Simulation summary

a free-standing (001) film of 6 cation layers cut from monoclinic (P21/c) HfO2 (2×1 cell, bare, doped with 2 Nd for Hf and 1 O vacancy per 53 Å² cell, dopants in the second cation layer) was studied in r²SCAN+rVV10 (remark: this method missed its lab check; the doped film is only metastable with the dopants in the middle), where its segregation energy from the film center, negative if favorable equals -0.341 eV per Nd.